Computed values

Si: silicon with 2 B added and 3 Si removed, in charge state −2, structure c65a17; PBEsol; ΔE vs. initial structure -0.38 eV
HfO2: the (−111) surface of monoclinic HfO2 with 1 C, 1 O and 2 H added, structure 10c2cc; PBEsol; ΔE vs. initial structure -3.61 eV